Computed values

ordered MoS0.5Se1.5, 2D slab, -1% in-plane uniaxial strain perpendicular to the shortest lattice vector
functional: PBE+rVV10L
remark: doubtful
electron affinity χ: 3.7 eV

CdI2 (cadmium iodide), 2D slab, strained +1% along both in-plane axes
functional: vdW-DF2
electron affinity χ: 4.5 eV